Calculated properties

## nitrogen vacancy with added hydrogen near the interface between Si3N4 and (001) silicon, 3.7 Å into the a-Si3N4 from interface 1
HSE results
remark: one site in one model; not checked against measurements
energy gain on capture of a free H atom (positive if bound) without change of the charge state 0: 3.11 eV
energy gain on capture of a free H atom (positive if bound) without change of the charge state -1: 1.38 eV
binding energy relative to an isolated H atom with the Fermi level at the Si valence band maximum (positive = bound): 2.51 eV
H binding energy with respect to the isolated atom, Fermi energy at the centre of the Si band gap (positive if binding is favourable): 3.07 eV
E_bind (isolated H atom reference, EF = E_CBM(Si), > 0 if bound): 2.73 eV

## C on O's site with added H near the interface of amorphous Al2O3 on amorphous InGaZnO4, 3.5 Å into the amorphous InGaZnO4 from interface 2
HISS results
remark: one site in one model; a nearby site is lower; a lower state of another sort isn't counted; includes a wider rearrangement of the stack; an unsure charge correction; not checked against measurements
energy gain on capture of a free H atom (positive if bound) without change of the charge state +4: 0.97 eV
energy required to remove the H atom to a free atom, with the Fermi level at the CBM of amorphous InGaZnO4: 3.82 eV

## an N vacancy with added H near the interface of Si3N4 on the polar faces of Al0.25Ga0.75N, 1.4 Å into the amorphous Si3N4 from interface 2, the N face, (000-1), of Al0.25Ga0.75N against Si3N4
HISS results
remark: one site in one model; not checked against measurements
energy gain on capture of a free H atom (positive if bound) without change of the charge state +1: 0.80 eV
energy gain on capture of a free H atom (positive if bound) without change of the charge state 0: 3.75 eV
Eb vs. free H atom (EF = Ec of Al0.25Ga0.75N, > 0 if bound): 1.97 eV

## Al_In with added H near the a-HfO2/a-In2O3 interface, 3.0 Å into the a-In2O3 from interface 1
HSE results
remark: one site in one model; its depth differs with its charge; not checked against measurements
H binding energy with EF at the valence band edge of a-In2O3 (free-atom reference, positive = bound): 5.66 eV
binding energy Eb referenced to an isolated H atom, positive for a bound state, for the Fermi level at the middle of the amorphous In2O3 band gap: 4.64 eV